Simulation summary

PBE run on ZrAgCuAl [No. 99], lattice parameters set to TiAgCuAl values finished: electronic DOS in a window of about ±0.2 eV centered on the Fermi energy = 0.634 states/eV per atom, mean Fermi velocity ⟨v_F⟩ = 4.484 10⁵ m/s